ZrFeRu₄ intermetallic [F-43m, #216]; SevenNet-0 (machine-learned potential); polycrystalline longitudinal sound velocity: 4.976 km s⁻¹; speed of sound (shear waves, polycrystal): 1.110 km s⁻¹; Debye temperature Θ_D from the average sound velocity: 150.3 K
Ca₈Pd intermetallic [Fm-3m, #225]; PET-OMat-S (machine-learned potential); polycrystalline longitudinal sound velocity: 3.891 km s⁻¹; speed of sound (shear waves, polycrystal): 2.088 km s⁻¹; Debye temperature Θ_D from the average sound velocity: 204.0 K
Zr₆FeIn₅ intermetallic [Immm, #71]; GGA-PBEsol; polycrystalline longitudinal sound velocity: 4.572 km s⁻¹; speed of sound (shear waves, polycrystal): 2.403 km s⁻¹; Debye temperature Θ_D from the average sound velocity: 292.9 K
MoC (molybdenum carbide) [F-43m, #216]; r²SCAN; polycrystalline longitudinal sound velocity: 6.532 km s⁻¹; speed of sound (shear waves, polycrystal): 2.296 km s⁻¹; Debye temperature Θ_D from the average sound velocity: 332.3 K [measured: MoC (phase not stated): Debye temperature 620 K]
NaTlGeF₆ [F-43m, #216]; PET-MAD-S 1.6 (machine-learned potential); polycrystalline longitudinal sound velocity: 3.421 km s⁻¹; speed of sound (shear waves, polycrystal): 1.836 km s⁻¹; Debye temperature Θ_D from the average sound velocity: 243.7 K
HfAgZn₂ intermetallic [Fm-3m, #225]; PET-OMat-S (machine-learned potential); polycrystalline longitudinal sound velocity: 3.894 km s⁻¹; speed of sound (shear waves, polycrystal): 1.921 km s⁻¹; Debye temperature Θ_D from the average sound velocity: 250.6 K
Ba2CdSeO6 [Fm-3m]; rev-vdW-DF2; polycrystalline longitudinal sound velocity: 5.552 km s⁻¹; speed of sound (shear waves, polycrystal): 3.093 km s⁻¹; Debye temperature Θ_D from the average sound velocity: 427.0 K
VFeCoGe (vanadium iron cobalt germanide) [P4mm, #99]; GGA-PBEsol; polycrystalline longitudinal sound velocity: 5.873 km s⁻¹; speed of sound (shear waves, polycrystal): 2.524 km s⁻¹; Debye temperature Θ_D from the average sound velocity: 375.4 K
Mn₃Cr₅ intermetallic [Im-3m, #229]; PET-OMat-S (machine-learned potential); polycrystalline longitudinal sound velocity: 6.414 km s⁻¹; speed of sound (shear waves, polycrystal): 3.549 km s⁻¹; Debye temperature Θ_D from the average sound velocity: 525.4 K
NbMnNi₂ intermetallic [I4/mmm, #139]; r²SCAN; polycrystalline longitudinal sound velocity: 5.653 km s⁻¹; speed of sound (shear waves, polycrystal): 2.961 km s⁻¹; Debye temperature Θ_D from the average sound velocity: 422.2 K
Rb₃NiH₆ (rubidium nickel hydride) [Fm-3m, #225]; PET-OMat-S (machine-learned potential); polycrystalline longitudinal sound velocity: 3.303 km s⁻¹; speed of sound (shear waves, polycrystal): 1.982 km s⁻¹; Debye temperature Θ_D from the average sound velocity: 256.4 K
Rh3GaC [Pm-3m]; SOGGA; polycrystalline longitudinal sound velocity: 6.074 km s⁻¹; speed of sound (shear waves, polycrystal): 2.978 km s⁻¹; Debye temperature Θ_D from the average sound velocity: 427.6 K